SCAN+rVV10 predicts that Zr₅TeS₃ (Cm, #8) (remark: doubtful: it includes the strain energy of another functional's geometry) has a formation enthalpy of -1.4 eV/atom. DFT (PBEsol) predicts that Cs₂K₂HgSb₂ (R3̄m, #166) has a V/N of 49 A^3/atom. vdW-DF-C09 gives LaSeCl (Pmmn, #59) (with the lattice vectors of YSeCl) (remark: doubtful) an electron effective mass m* of 0.68 mₑ. PET-OMat-S (machine-learned potential) gives ordered PbS₀.₆₂₅Se₀.₃₇₅ (C2/m, #12) (ordered, space group C2/m, 38% unlike pairs) a relative energy vs. the Cm ordering with 42% heteroatomic pairs of -0.832 meV atom⁻¹.